Computed values

With HSE06 at r²SCAN's lattice, we obtain for Al_Si–Cuᵢ in low quartz (SiO₂) (C1 geometry, q = 0) an interatomic distance d_Al–O from the defect Al, averaged over 2 adjacent O atoms of 1.700 Å.